Simulation summary

r2SCAN run on Bi4F15 [R-3c] finished: average atomic basin volume of bismuth from Bader analysis = 14.3 Å^3, average atomic basin volume of fluorine from Bader analysis = 15.6 Å^3